## wurtzite InP in P63mc
RPBE+D3 results
stiffness matrix element C33: 124.0 GPa
stiffness matrix element C44: 24.80 GPa
νH: 0.286
Vickers hardness (empirical model): 4.554 GPa
aggregate compressional wave velocity VP: 4.659 km/s
aggregate shear-wave velocity VS: 2.550 km/s
measured: InP (F-43m): Poisson's ratio 0.36, microindentation hardness 540 kgf/mm²; InP (zincblende, F-43m): longitudinal speed of sound 5.13 km/s (300 K), transverse speed of sound 3.103 km/s (300 K, one of two shear modes)

## rhombohedral InGaAl2O6 in R3, -2% axial strain in the [0001] direction
r2SCAN meta-GGA results
cell parameter a: 5.042 Å
c: 13.14 Å
ρ: 5.759 g/cc
mean nearest-neighbour distance: 1.913 Å
minimum first-shell coordination distance d_min of O: 1.880 Å
maximum first-shell O–neighbour separation r_max: 2.264 Å